Calculated properties

At the Stillinger-Weber (force field) level, Hg$_{4}$SSe$_{2}$Te in R3m shows a lowest Γ-point phonon frequency excluding acoustic modes (imaginary reported as negative) of 29.34 cm⁻¹.

According to PBEsol, Mg4SnSe2Te3 in R3m (-2% biaxial strain in the (0001) plane) has a lowest Γ-point phonon frequency excluding acoustic modes (imaginary reported as negative) of 47.92 cm⁻¹.